| crystal | symmetry | case | method | result |
|---|---|---|---|---|
| Rh2Sc3 | - | (0001) film, about 11 Å thick, with Hf for the outermost Sc | DFT-LDA | DOS near EF (about ±0.2 eV) 0.809 states/eV per atom |
| orthorhombic ordered Sn0.25Si0.25Ge0.5(010) surface | Pmc21, no. 26 | 7.1 Å film, hydrogen-capped | DFT (PBEsol) | calculated energy band gap 0.55 eV |